{"formula": "Sn5Cd4GeO16", "sg": "P-1", "case": "neutral O-site vacancy (site 5 of 8), 26 atoms per supercell, pure elements as reference", "xc": "PBEsol", "E_form [eV]": 2.72}
{"formula": "Ni2La2GeSi", "sg": "P4mm", "xc": "PBEsol", "mean density of states in a window of roughly ±0.4 eV centred on EF [states/eV per atom]": 0.844}
{"formula": "Hf5Mn4Fe", "sg": "P4/mmm", "case": "(110) surface, 8.8 Å film", "xc": "r2SCAN", "mean density of states in a window of roughly ±0.2 eV centred on EF [states/eV per atom]": 0.897, "spin polarization ratio near the Fermi energy [%]": -34.93, "maximum local spin moment [μB]": 3.644}
{"formula": "WK3S4(001) slab", "sg": "I-43m", "case": "15.2-Å-thick slab", "xc": "PBEsol", "theoretical electronic band gap [eV]": 0.00}
{"formula": "Zn4Cd4S7Te", "sg": "Pm", "case": "neutral Cd-site vacancy (site 4 of 4), 32-atom host supercell", "xc": "BEEF-vdW", "remark": "doubtful: the moment doesn't fit the electron count, so bands are partly filled on this k-mesh", "net spin magnetic moment per cell [μB]": 1.323, "maximum local spin moment [μB]": 0.154}
{"formula": "HfBi2CaO6", "sg": "R3", "case": "Hg-for-Bi substitution (site 2 of 2), site fraction 1/6", "xc": "PBEsol", "substitutional energy [eV]": 3.02}
{"formula": "Al7BSb8", "sg": "Imm2", "xc": "PBEsol", "excess enthalpy over a mechanical mixture of P42/mnm AlSb and P42/mnm BSb [meV atom⁻¹]": 61.62}
{"formula": "Al2Ir3Mn(10-10) slab", "sg": "P-3m1", "case": "14.7-Å-thick slab", "xc": "MACE-MPA-0 (machine-learned potential)", "surface energy per unit area [J/m²]": 2.31}
{"formula": "Ga2SbBi", "sg": "P-4m2", "case": "P-for-Bi substitution, site fraction 1/8", "xc": "r2SCAN", "theoretical energy of the lowest unoccupied state relative to the highest occupied state [eV]": 0.000}
{"formula": "tin ditelluride (SnTe2)", "sg": "P-3m1", "case": "(10-10) face, 11.1-Å-thick slab", "xc": "HSE06", "work function [eV]": 4.70}
{"formula": "HfZrS2Se2", "sg": "Cm", "case": "sheet, 1 layer", "xc": "sX-LDA", "theoretical electronic band gap [eV]": 1.14}
{"formula": "Fe2Mg", "sg": "P63/mmc", "xc": "MGGAC", "mean density of states in a window of roughly ±0.4 eV centred on EF [states/eV per atom]": 0.700, "spin polarization ratio near the Fermi energy [%]": -54.71, "maximum local spin moment [μB]": 2.764}
{"formula": "Ti3Sb", "sg": "I4/mmm", "case": "Si substituting for Sb, 1 in 9", "xc": "r2SCAN", "remark": "doubtful", "net spin magnetic moment per cell [μB]": 7.779}
{"formula": "InFe2Hf3", "sg": "P4/mmm", "xc": "LDA", "mean density of states in a window of roughly ±0.4 eV centred on EF [states/eV per atom]": 0.707}
{"formula": "Nb2Ta3C2N3", "sg": "P3m1", "case": "Zr-for-Ta substitution (site 1 of 3), site fraction 1/12", "xc": "r2SCAN", "mean density of states in a window of roughly ±0.4 eV centred on EF [states/eV per atom]": 0.446}
{"formula": "AlCu4Pt3", "sg": "R3m", "xc": "PET-OMAD-S (machine-learned potential)", "remark": "without LO-TO splitting", "ω_max(Γ) [1/cm]": 355}
{"formula": "NbCa5N4F2", "sg": "Amm2", "case": "Bi-for-Nb substitution, site fraction 1/4", "xc": "r²SCAN+D3(BJ)-ATM", "substitutional energy [eV]": 5.22}
{"formula": "V2Ir3Pt3", "sg": "P-6m2", "case": "neutral Ir-on-Pt antisite, 24-atom cell, from the pure elements", "xc": "PET-OMAD-S (machine-learned potential)", "E_form [eV]": -0.18}
{"formula": "BaMoW2Se3", "sg": "P21/m", "xc": "r2SCAN", "mean density of states in a window of roughly ±0.4 eV centred on EF [states/eV per atom]": 0.388, "excess enthalpy over a mechanical mixture of P63/m BaMo3Se3 and P63/m BaW3Se3 [meV atom⁻¹]": -1.026}
{"formula": "Pt2Nb3Ti4", "case": "(10-10) film, around 8 Å in thickness, indices relative to the ordered structure's axes, outermost Pt exchanged for Au", "xc": "MS1", "mean density of states in a window of roughly ±0.2 eV centred on EF [states/eV per atom]": 1.061}
{"formula": "Pd2Ta(100) slab", "sg": "Immm", "case": "4.3-Å-thick slab", "xc": "r²SCAN+SOC", "work function [eV]": 4.55}
{"formula": "SnZnAg2S3Te", "sg": "P1", "case": "Bi-for-Te substitution, site fraction 1/5", "xc": "LDA", "remark": "doubtful: the moment doesn't fit the electron count, so bands are partly filled on this k-mesh", "net spin magnetic moment per cell [μB]": 0.749, "maximum local spin moment [μB]": 0.228}
{"formula": "Fe3Tl2S4", "sg": "Ibam", "case": "Zn-for-Tl substitution, doped with 25% zinc", "xc": "SCAN+rVV10", "remark": "doubtful", "mean density of states in a window of roughly ±0.4 eV centred on EF [states/eV per atom]": 0.412, "spin polarization ratio near the Fermi energy [%]": -30.62, "net spin magnetic moment per cell [μB]": 5.02, "maximum local spin moment [μB]": 2.498}
{"formula": "Hg2CdS3(100) slab", "sg": "Imm2", "case": "10.4-Å-thick slab", "xc": "HSE06", "mean NN distance [Å]": 2.504, "extent of the slab's atomic coordinates along the surface normal [Å]": 8.670, "min. internuclear distance [Å]": 2.458}
{"formula": "AlAu3Y4", "sg": "Pmm2", "case": "Zn-for-Au substitution (site 1 of 3), site fraction 1/12", "xc": "r2SCAN", "substitutional energy [eV]": 1.14}
{"formula": "Ru2MnHf3", "sg": "P4/mmm", "xc": "PBEsol", "mean density of states in a window of roughly ±0.4 eV centred on EF [states/eV per atom]": 0.589, "spin polarization ratio near the Fermi energy [%]": -21.81, "maximum local spin moment [μB]": 0.402}
{"formula": "beta-PbLi", "sg": "Pm-3m", "case": "neutral antisite Li on the Pb sublattice, 32-atom host supercell", "xc": "r2SCAN", "mean density of states in a window of roughly ±0.4 eV centred on EF [states/eV per atom]": 0.334}
{"formula": "Al2CoY", "case": "(001) film, roughly 14 Å in thickness, outermost Al sites occupied by Ge", "xc": "PBEsol", "work function [eV]": 4.28}
{"formula": "ordered Ga0.625Al0.375As", "sg": "P-4m2", "case": "In-for-Ga substitution (site 2 of 2), site fraction 1/20", "xc": "r2SCAN", "a [Å]": 8.041, "unit cell dimension c [Å]": 5.683, "mean distance between the dopant and its 4 nearest neighbours [Å]": 2.598, "ΔV_atom/V_atom [%]": 0.713}
{"formula": "PbZnF6(10-10) slab", "sg": "R-3", "case": "4.6-Å-thick slab", "xc": "sX-LDA", "theoretical electronic band gap [eV]": 1.76}
{"formula": "Nb2ZrC3", "sg": "Immm", "case": "neutral C-site vacancy (site 1 of 2), 30-atom host supercell", "xc": "SCAN+rVV10", "mean density of states in a window of roughly ±0.4 eV centred on EF [states/eV per atom]": 0.300}
{"formula": "Ga4Ni2CoCa(11-20) slab", "sg": "R-3m", "case": "8.0-Å-thick slab", "xc": "HSE12s", "work function [eV]": 4.15}